Computed values

Si5CGe4 (R3m), (11-20) facet, 3.8 Å thick film by GGA-PBEsol → CBM depth below vacuum 4.50 eV
ZnP2 (P41212), (001) surface, 13.8 Å film by GGA-PBEsol → CBM depth below vacuum 3.61 eV
AlNbO4 (aluminium niobate) (Pnc2), (010) facet, 6.9 Å thick film by LDA → CBM depth below vacuum 5.01 eV
In2SeS (Pmn21), (100) facet, 8.2 Å thick film by GGA-PBE → CBM depth below vacuum 4.39 eV
MgO (Fm-3m), (110) surface, 22.3 Å film by HSE06 → CBM depth below vacuum 2.18 eV [lab value: MgO (Fm-3m): electron affinity 1 eV]
BaSnF4 (P4/nmm), sheet, 2 layers by PBE0@PBE → CBM depth below vacuum 1.49 eV
beta-germanium(IV) nitride, (0001) facet, 6.2 Å thick film by GGA-PBE → CBM depth below vacuum 4.83 eV
wurtzite ZnTe (P63mc), (11-20) surface, 4.3 Å film by LDA → CBM depth below vacuum 2.90 eV [lab value: ZnTe (F-43m): electron affinity 3.5 eV (approximate value)]
PtS2 (platinum(IV) sulfide) (P-3m1), sheet, 2 ML by HSE06 → CBM depth below vacuum 4.58 eV
AlAs (aluminum arsenide), (110) film, thickness ~8 Å, P replacing the outermost As atoms by GGA-PBEsol → CBM depth below vacuum 4.42 eV
beta-AlGaO3 (C2/m), (100) surface, 11.8 Å film by HSE06@PBE → CBM depth below vacuum 3.45 eV
B2 cesium bromide, (110) facet, 12.0 Å thick film by SCAN → CBM depth below vacuum 0.75 eV